At the PBEsol+DMFT level, a freestanding sheet of PdTaF6 (C2/m, monoclinic) (thickness of 2 layers) shows a computed band gap of 1.90 eV.